C40 VSi2 [P6422], -4.5% biaxial strain in the (10-10) plane | RPBE | density of states within about 0.2 eV of the Fermi energy: 0.496 states/eV per atom